HO2⁻-mediated Si–H bond oxidation of the Si model cluster SiH(SiH3)2–H in water, with 4 extra water molecules treated explicitly, 1 mol L⁻¹ etchant, oxidation via a multistep mechanism
functional: ωB97M-V/C-PCM//B3LYP-D4
remark: this method missed its lab check
Gibbs energy barrier at 25 °C (largest rise from the reactants or any minimum reached first): 76.6 kJ/mol
log10 of the Eyring rate per bond in s⁻¹ (25 °C, 1 mol/L of etchant): -0.6

Si-O hydrolysis at SiF2-O in ring SiF2O(SiH2O) (model cluster of strained SiO2), H3PO4-assisted, aqueous, associative alternative to the lowest reaction path identified, at 1 M etchant with 3 more explicit waters
functional: LC-ωPBE-D3(BJ)/SMD//B3LYP-D4
remark: this method missed its lab check; rough, as a constrained structure stands in for a saddle
Gibbs energy barrier at 25 °C (largest rise from the reactants or any minimum reached first): 28.3 kJ/mol

aqueous-phase Ge–O bond scission in the cluster model Ge(GeH3)2(OH)–OGeH3 of native GeOx, etchant HF2⁻, 3 additional explicit water molecules, 1 M etchant, associative mechanism
functional: PBE0-D3(BJ)/SMD//B3LYP-D4
remark: this method missed its lab check
Gibbs energy barrier at 25 °C (largest rise from the reactants or any minimum reached first): 47.5 kJ/mol
log10 of the Eyring rate per bond in s⁻¹ (25 °C, 1 mol/L of etchant): 4.5

the aqueous oxidation of the Ge-Si bond of Ge(SiH3)F2-SiH3 (a cluster model of SiGe) by HO2⁻, 3 further explicit waters, etchant at 1 mol/L, a second alternative to the lowest path found, multistep oxidation
functional: LC-ωPBE-D3(BJ)/SMD//B3LYP-D4
remark: this method missed its lab check; rough, as a constrained structure stands in for a saddle; ωB97M-V's barriers for Ge and SiGe are far above those from measured etch rates
Gibbs energy barrier at 25 °C (largest rise from the reactants or any minimum reached first): 78.9 kJ/mol

aqueous cleavage of the Si-Si bond of SiH(OSiH3)(SiH3)-SiH3 (a cluster model of silicon's native oxide) by OH⁻ with N(CH3)4⁺, 3 extra explicit H2O, [preassociated etchant] = 1 M, associative mechanism
functional: LC-ωPBE-D3(BJ)/SMD//B3LYP-D4
remark: this method missed its lab check; rough, as its top isn't a saddle
Gibbs energy barrier at 25 °C (largest rise from the reactants or any minimum reached first): 27.5 kJ/mol
log10 of the Eyring rate per bond in s⁻¹ (25 °C, 1 mol/L of preassociated etchant): 8.0

aqueous cleavage of the Si-Si bond of Si(OH)3-SiH2PH2 (a cluster model of phosphorus-doped silicon) by water, competing associative path, not the lowest found, 3 extra explicit waters, pure water
functional: LC-ωPBE-D3(BJ)/SMD//B3LYP-D4
remark: this method missed its lab check
Gibbs energy barrier at 25 °C (largest rise from the reactants or any minimum reached first): 111.8 kJ/mol

Si-Si bond oxidation by CH3CO3H with HF in aqueous solution, Si(SiH3)2F-SiH3 cluster model of silicon, microsolvated by 3 additional waters, 1 M etchant with its components preassociated, oxidation via a stepwise route
functional: PBE0-D3(BJ)/SMD//B3LYP-D4
remark: this method missed its lab check
Gibbs energy barrier at 25 °C (largest rise from the reactants or any minimum reached first): 70.0 kJ/mol
log10 of the Eyring rate per bond in s⁻¹ (25 °C, 1 mol/L of preassociated etchant): 0.5

aqueous-phase scission of the tantalum–oxygen bond in TaO(OH)2-OTaO(OH)2 (a molecular model for Ta2O5) by the HF2⁻ ion, no explicit water beyond the model, etchant concentration 1 mol·L⁻¹, initial binding of the new group at the metal
functional: PBE0-D3(BJ)/SMD//B3LYP-D4
remark: this method missed its lab check; rough, as its top isn't a saddle; the metal has fewer neighbors than in many solids, so may react far more easily than its film; the metal may hold too few waters; with so few waters the barrier may be far off; ωB97M-V's barriers on metals are below measured ones; forms with a further bridge, which can be much lower, were left out
Gibbs energy barrier at 25 °C (largest rise from the reactants or any minimum reached first): 44.1 kJ/mol
log10 of the Eyring rate per bond in s⁻¹ (25 °C, 1 mol/L of etchant): 5.1

water attack that cleaves the Zr–N bond of the oxidized zirconium nitride surface model ZrF3-NH2 in an aqueous medium, extra explicit H2O: 3, medium: pure water, reaction: hydrolysis
functional: DLPNO-CCSD(T)/CBS//B3LYP-D4 plus ωB97M-V/SMD solvation
remark: this method missed its lab check; the metal has fewer neighbors than in many solids, so may react far more easily than its film; the metal may hold too few waters; ωB97M-V's barriers on metals are below measured ones
Gibbs energy barrier at 25 °C (largest rise from the reactants or any minimum reached first): 47.5 kJ/mol
log10 of the Eyring rate per bond in s⁻¹ (25 °C, in pure water): 4.5

oxidative attack of H2O2 on the Si–Si bond of SiH2(SiH3)–SiH3 (a cluster representing silicon) in water, with 2 extra water molecules treated explicitly, 1 mol L⁻¹ etchant, oxidation via a multistep mechanism
functional: DLPNO-CCSD(T)/CBS//B3LYP-D4 plus ωB97M-V/SMD solvation
remark: this method missed its lab check
Gibbs energy barrier at 25 °C (largest rise from the reactants or any minimum reached first): 129.1 kJ/mol
log10 of the Eyring rate per bond in s⁻¹ (25 °C, 1 mol/L of etchant): -9.8

Si-Si bond cleavage by aqueous HF in the Si(OH)3-Si(SiH3)2GeH3 cluster model of SiGe, 3 additional explicit water molecules, 1 M etchant, associative mechanism
functional: PBE0-D3(BJ)/SMD//B3LYP-D4
remark: this method missed its lab check
Gibbs energy barrier at 25 °C (largest rise from the reactants or any minimum reached first): 50.6 kJ/mol
log10 of the Eyring rate per bond in s⁻¹ (25 °C, 1 mol/L of etchant): 3.9

the aqueous cleavage of the Si-O bond of Si(CH2CH2CF3)(OH)2-OSiH3 (a cluster model of a low-k film or a silane's monolayer) by H3PO4, 3 further explicit waters, etchant at 1 mol/L, associative path
functional: ωB97M-V/C-PCM//B3LYP-D4
remark: this method missed its lab check; a lower path may exist
Gibbs energy barrier at 25 °C (largest rise from the reactants or any minimum reached first): 79.3 kJ/mol
log10 of the Eyring rate per bond in s⁻¹ (25 °C, 1 mol/L of etchant): -1.1

Zr–O cleavage reaction ZrF3–OSi(OH)3 + HF + H3O⁺ in water (zirconium silicate cluster model), pathway with the new ligand coordinating to the metal first, 3 additional explicit waters, preformed etchant complex at 1 mol/L
functional: ωB97M-V/C-PCM//B3LYP-D4
remark: this method missed its lab check; the metal has fewer neighbors than in many solids, so may react far more easily than its film; the metal may hold too few waters; ωB97M-V's barriers on metals are below measured ones; forms with a further bridge, which can be much lower, were left out
Gibbs energy barrier at 25 °C (largest rise from the reactants or any minimum reached first): 27.4 kJ/mol
log10 of the Eyring rate per bond in s⁻¹ (25 °C, 1 mol/L of preassociated etchant): 8.0

the aqueous cleavage of the Si-O bond of SiF3-OSi(OH)3 (a cluster model of SiO2) by water (helped by HF), 3 further explicit waters, etchant at 1 mol/L, associative path
functional: LC-ωPBE-D3(BJ)/SMD//B3LYP-D4
remark: this method missed its lab check; another of the molecules may react from a side branch more easily
Gibbs energy barrier at 25 °C (largest rise from the reactants or any minimum reached first): 39.8 kJ/mol
log10 of the Eyring rate per bond in s⁻¹ (25 °C, 1 mol/L of etchant): 5.8

cleavage of the Si–H bond in the Si(SiH3)3–H cluster model of silicon by F⁻ in aqueous solution, plus 4 explicit H2O, etchant conc. 1 M, proceeding directly with no adduct on a path other than the lowest found
functional: ωB97M-V/SMD//B3LYP-D4
remark: this method missed its lab check
Gibbs energy barrier at 25 °C (largest rise from the reactants or any minimum reached first): 134.1 kJ/mol

the aqueous cleavage of the Ge-Si bond of GeH(SiH3)(OH)-SiH3 (a cluster model of SiGe) by water (helped by NH3), 3 further explicit waters, etchant at 1 mol/L, associative path
functional: PBE0-D3(BJ)/SMD//B3LYP-D4
remark: this method missed its lab check; ωB97M-V's barriers for Ge and SiGe are far above those from measured etch rates
Gibbs energy barrier at 25 °C (largest rise from the reactants or any minimum reached first): 119.3 kJ/mol
log10 of the Eyring rate per bond in s⁻¹ (25 °C, 1 mol/L of etchant): -8.1

aqueous cleavage of the Si-O bond of Si(OH)3-OAs(OH)2 (a cluster model of arsenic-doped oxide) by two HF, 3 extra explicit H2O, [preassociated etchant] = 1 M, associative mechanism
functional: LC-ωPBE-D3(BJ)/SMD//B3LYP-D4
remark: this method missed its lab check
Gibbs energy barrier at 25 °C (largest rise from the reactants or any minimum reached first): 57.7 kJ/mol
log10 of the Eyring rate per bond in s⁻¹ (25 °C, 1 mol/L of preassociated etchant): 2.7

the aqueous cleavage of the Si-O bond of Si(CH2NH2)(OH)2-OSiH3 (a cluster model of a low-k film or a silane's monolayer) by water, 3 further explicit waters, in pure water, associative path
functional: ωB97M-V/C-PCM//B3LYP-D4
remark: this method missed its lab check
Gibbs energy barrier at 25 °C (largest rise from the reactants or any minimum reached first): 52.0 kJ/mol
log10 of the Eyring rate per bond in s⁻¹ (25 °C, in pure water): 3.7

the aqueous cleavage of the Si-N bond of Si(NHSiH3)(NH2)2-NH2 (a cluster model of silicon nitride) by H2F3⁻, 3 further explicit waters, etchant at 1 mol/L, an alternative to the lowest path found, associative path
functional: ωB97M-V/C-PCM//B3LYP-D4
remark: this method missed its lab check; ωB97M-V's Si-N barriers are far below those from measured etch rates
Gibbs energy barrier at 25 °C (largest rise from the reactants or any minimum reached first): 33.8 kJ/mol

Ge–O bond cleavage by H3PO4 in the germanium silicate cluster model GeF3-OSi(OH)3 in aqueous solution, associative alternative to the lowest reaction path identified, at 1 M etchant with 3 more explicit waters
functional: ωB97M-V/C-PCM//B3LYP-D4
remark: this method missed its lab check; rough, as a constrained structure stands in for a saddle
Gibbs energy barrier at 25 °C (largest rise from the reactants or any minimum reached first): 65.7 kJ/mol

oxidative attack of H2O2 on the Si–Si bond of Si(SiH3)2(OH)–SiH3 (a cluster representing silicon) in water, 1 further explicit water, etchant at 1 mol/L, an alternative to the lowest path found, one-step oxidation
functional: LC-ωPBE-D3(BJ)/SMD//B3LYP-D4
remark: this method missed its lab check
Gibbs energy barrier at 25 °C (largest rise from the reactants or any minimum reached first): 140.7 kJ/mol

Si(C6H5)(OH)2-OSiH3 + H3PO4 Si-O bond-cleavage step in water, on a cluster model of a low-κ film or silane monolayer, 3 additional explicit water molecules, 1 M etchant, associative mechanism
functional: ωB97M-V/SMD//B3LYP-D4
remark: this method missed its lab check
Gibbs energy barrier at 25 °C (largest rise from the reactants or any minimum reached first): 65.9 kJ/mol
log10 of the Eyring rate per bond in s⁻¹ (25 °C, 1 mol/L of etchant): 1.2
log10 of the second-order Eyring rate constant per bond in L mol⁻¹ s⁻¹ (25 °C, dilute limit): 1.2

cleavage of the Si–O bond in Si(OH)2F-OH by HF in combination with HCl, in aqueous solution, 3 extra explicit H2O, [preassociated etchant] = 1 M, associative mechanism
functional: LC-ωPBE-D3(BJ)/SMD//B3LYP-D4
remark: this method missed its lab check
Gibbs energy barrier at 25 °C (largest rise from the reactants or any minimum reached first): 48.9 kJ/mol
log10 of the Eyring rate per bond in s⁻¹ (25 °C, 1 mol/L of preassociated etchant): 4.2

the aqueous cleavage of the Si-H bond of Si(SiH3)(OH)2-H (a cluster model of silicon) by F⁻ with NH4⁺, 3 further explicit waters, etchant at 1 mol/L, its parts already together, associative path
functional: DLPNO-CCSD(T)/CBS//B3LYP-D4 plus ωB97M-V/SMD solvation
remark: this method missed its lab check
Gibbs energy barrier at 25 °C (largest rise from the reactants or any minimum reached first): 69.8 kJ/mol
log10 of the Eyring rate per bond in s⁻¹ (25 °C, 1 mol/L of preassociated etchant): 0.6

aqueous cleavage of the Ge-Ge bond of Ge(OH)-Ge at a corner of a ten-atom cage cut from germanium and capped with H, as on a (111) face (a cluster model of germanium) by water, 3 additional explicit water molecules, pure water, direct pathway without an adduct, not the lowest path found
functional: ωB97M-V/C-PCM//B3LYP-D4
remark: this method missed its lab check; rough, as a constrained structure stands in for a saddle; ωB97M-V's barriers for Ge and SiGe are far above those from measured etch rates
Gibbs energy barrier at 25 °C (largest rise from the reactants or any minimum reached first): 146.8 kJ/mol

HF/H3O⁺-mediated Hf–O bond cleavage in Hf(OH)3–OTi(OH)3 in water, a cluster model of doped or mixed HfO2, 3 extra explicit H2O, [etchant] = 1 M (pre-associated), not the lowest path found, metal first coordinates the incoming group
functional: ωB97M-V/C-PCM//B3LYP-D4
remark: this method missed its lab check; the metal has fewer neighbors than in many solids, so may react far more easily than its film; the metal may hold too few waters; ωB97M-V's barriers on metals are below measured ones; forms with a further bridge, which can be much lower, were left out
Gibbs energy barrier at 25 °C (largest rise from the reactants or any minimum reached first): 82.8 kJ/mol

NH3-assisted Si-Ge hydrolysis step in aqueous etching of SiGe (modeled by the SiH3-GeH3 cluster), 3 extra explicit H2O, [etchant] = 1 M, direct route, no adduct
functional: PBE0-D3(BJ)/SMD//B3LYP-D4
remark: this method missed its lab check; ωB97M-V's barriers for Ge and SiGe are far above those from measured etch rates
Gibbs energy barrier at 25 °C (largest rise from the reactants or any minimum reached first): 66.0 kJ/mol
log10 of the Eyring rate per bond in s⁻¹ (25 °C, 1 mol/L of etchant): 1.2

aqueous-phase scission of the germanium–selenium bond in GeH2(OH)-SeGeH3 (a molecular model for GeSe) by the OH⁻ ion, 3 extra explicit H2O, [etchant] = 1 M, direct route, no adduct
functional: LC-ωPBE-D3(BJ)/SMD//B3LYP-D4
remark: this method missed its lab check
Gibbs energy barrier at 25 °C (largest rise from the reactants or any minimum reached first): 46.5 kJ/mol
log10 of the Eyring rate per bond in s⁻¹ (25 °C, 1 mol/L of etchant): 4.6

the aqueous oxidation of the Si-H bond of Si(SiH3)(NH2)(OH)-H (a cluster model of silicon with nitrogen) by HO2⁻, 3 further explicit waters, etchant at 1 mol/L, multistep oxidation
functional: r²SCAN-D4/SMD//B3LYP-D4
remark: this method missed its lab check; probably overstates the barrier, as another protonated group would leave first; B3LYP-D4 and ωB97M-V disagree, so the saddle may be misplaced
Gibbs energy barrier at 25 °C (largest rise from the reactants or any minimum reached first, even off the path): 38.5 kJ/mol
log10 of the Eyring rate per bond in s⁻¹ (25 °C, 1 mol/L of etchant): 6.0

aqueous-phase hydrolysis of the Si-O linkage by H3O⁺ in the Si(OSiH3)(OH)2-OSiH3 cluster representing SiO2, 2 additional explicit water molecules, 1 M etchant, associative mechanism
functional: r²SCAN-D4/SMD//B3LYP-D4
remark: this method missed its lab check; probably too high, as the hydronium must stay beside the bond
Gibbs energy barrier at 25 °C (largest rise from the reactants or any minimum reached first): 85.3 kJ/mol
log10 of the Eyring rate per bond in s⁻¹ (25 °C, 1 mol/L of etchant): -2.1

aqueous-phase scission of the yttrium–oxygen bond in Y(OH)2(H2O)-OY(OH)2(H2O) (a molecular model for Y2O3) by the HF2⁻ ion, 3 extra explicit H2O, [etchant] = 1 M, incoming ligand coordinates to the metal first
functional: r²SCAN-D4/SMD//B3LYP-D4
remark: this method missed its lab check; the metal has fewer neighbors than in many solids, so may react far more easily than its film; the metal may hold too few waters; ωB97M-V's barriers on metals are below measured ones; forms with a further bridge, which can be much lower, were left out
Gibbs energy barrier at 25 °C (largest rise from the reactants or any minimum reached first): 31.8 kJ/mol
log10 of the Eyring rate per bond in s⁻¹ (25 °C, 1 mol/L of etchant): 7.2

the aqueous cleavage of the Si-O bond of Si(CH3)(OH)2-OSiH3 (a cluster model of a low-k organosilicate) by HF2⁻, 1 further explicit water, etchant at 1 mol/L, associative path
functional: DLPNO-CCSD(T)/CBS//B3LYP-D4 plus ωB97M-V/SMD solvation
remark: this method missed its lab check; with so few waters the barrier may be far off
Gibbs energy barrier at 25 °C (largest rise from the reactants or any minimum reached first): 56.2 kJ/mol
log10 of the Eyring rate per bond in s⁻¹ (25 °C, 1 mol/L of etchant): 3.0